Calculated properties

PBEsol gives a sheet of In2Sb6Se6TeS5 an energy of mixing from InSb3Se3Te3 and InSb3Se3S3 as such sheets of 19.75 meV/atom.